DFT results

LC-ωPBE predicts that Au2GeSSe2 in Cmc21, No. 36 (remark: doubtful: it relaxed to a cell whose proportions differ from the given one's by over 8%) has a theoretical band gap of 6.47 eV.